DFT results

Task: estimate the TM result for CuLuO2 [P63/mmc, No. 194].
Answer: conduction-band effective mass 0.65 m0

Task: estimate the DFT (r2SCAN) result for MgBa4S5 [R-3m, No. 166].
Answer: conduction-band effective mass 0.48 m0

Task: estimate the hybrid DFT (HSE06) result for ZnCdMg2Te2Se2 [Pmm2, No. 25].
Answer: conduction-band effective mass 0.17 m0

Task: estimate the DFT-LDA result for ZrSe2Br2 [C2/m].
Answer: conduction-band effective mass 0.83 m0

Task: estimate the DFT (r2SCAN) result for SnCuYSe2S [Cc, No. 9].
Answer: conduction-band effective mass 0.55 m0

Q: What does DFT (r2SCAN) give for MgBa2O3 [P-3m1, No. 164]?
A: The conduction-band effective mass is 0.58 m0.

Task: estimate the DFT-LDA result for AlIn4SbP4 [Imm2, No. 44].
Answer: conduction-band effective mass 0.06 m0

Task: estimate the r2SCAN+D3(BJ) result for Mo2ZrS8 [P-3m1, No. 164].
Answer: conduction-band effective mass 0.71 m0